Simulation summary

Ti6Al3C2N [Cm], +2.4% biaxial strain in the (010) plane, other dimensions held / r2SCAN / density of states within about 0.4 eV of the Fermi level: 0.441 states/eV per atom / energy relative to the unstrained cell: 17.35 meV/atom / mean in-plane stress, positive in tension: 8.014 GPa
WRu3O8 [Immm] / PBEsol / density of states within about 0.4 eV of the Fermi level: 0.498 states/eV per atom / shear modulus (Hill average): 91.68 GPa / Young's modulus (Hill average): 247.5 GPa / Poisson's ratio (Hill average): 0.350 / longitudinal speed of sound in a polycrystal: 7.021 km/s / transverse speed of sound in a polycrystal: 3.375 km/s
ScRh2Si2 [Fmmm] / r2SCAN / density of states within about 0.4 eV of the Fermi level: 0.404 states/eV per atom
ZrSc7Sb4 [I-42m] / PBEsol / density of states within about 0.4 eV of the Fermi level: 0.849 states/eV per atom / shear modulus (Hill average): 43.40 GPa / Young's modulus (Hill average): 110.8 GPa / highest zone-centre vibration of the computed cell: 280.4 cm⁻¹ / energy of mixing from Sc2Sb and Zr2Sb in the P4/nmm structure: -3.904 meV/atom / Poisson's ratio (Hill average): 0.277
Hf2TiPt9 [P-3m1], -2.25% biaxial strain in the (0001) plane, other dimensions held / HSE06 / density of states within about 0.4 eV of the Fermi level: 0.262 states/eV per atom / energy relative to the unstrained cell: 32.55 meV/atom / mean in-plane stress, positive in tension: -15.82 GPa
Sc2AsTe [C2/m] / PBEsol / density of states within about 0.4 eV of the Fermi level: 0.447 states/eV per atom / highest zone-centre vibration of the computed cell: 255.8 cm⁻¹
VCo [P2/m] / PBEsol / density of states within about 0.4 eV of the Fermi level: 0.985 states/eV per atom / highest zone-centre vibration of the computed cell: 320.6 cm⁻¹
CrAuSe4 [P2/m] / GAM / density of states within about 0.4 eV of the Fermi level: 0.216 states/eV per atom / largest spin moment on one atom: 3.425 μB